compound; symmetry; functional; result
orthorhombic lanthanum tantalum oxynitride; Pmc21; r2SCAN; "electron mass (along a) 0.38 m_e; electron mass (along b) 0.79 m_e; electron mass (along c) 0.94 m_e"
tetragonal NaFeBr4 (sodium iron bromide); P-42c; r2SCAN+U+rVV10 shifted to the HSE06 gap; "refractive index at 589 nm (across c) 1.88; refractive index at 589 nm (along c) 1.86"
triclinic C14H18CoN12O8; P-1; r2SCAN+rVV10 shifted to the HSE06 gap; "onset of direct absorption at 1 per μm 3.25 eV; theoretical onset above band gap 0.03 eV; onset of direct absorption at 10 per μm 3.30 eV; direct absorption at 589 nm 0.00 per μm; efficiency of an ideal solar cell 0.5 μm thick by direct absorption 2.4 %"
rhombohedral TlCaSeBr; R3m; r2SCAN+rVV10; mean electron effective mass 1.20 m_e
orthorhombic SrLaAuTeSe2; Cmcm; r2SCAN+rVV10; "hole mass (along a) 0.25 m_e; hole mass (along c) 1.3 m_e; hole mass (along b) 9.3 m_e"
orthorhombic Au-In-Sn compound Au2In2Sn; Cmcm; r2SCAN; "permittivity at 633 nm (ε1) -16; permittivity at 633 nm (ε2) 29"
MnAlO4; I41md; r2SCAN+U; "reflectance (450 nm) 24 %; reflectance (550 nm) 22 %; reflectance (633 nm) 19 %; reflectance (650 nm) 19 %"
orthorhombic Y-Cu-Al compound YCu2Al4; Pnma; r2SCAN; "absorption of a small sphere in water (400 to 700 nm) 9.3 μm²/μm³; absorption of a small sphere in water (700 to 1350 nm) 5.0 μm²/μm³"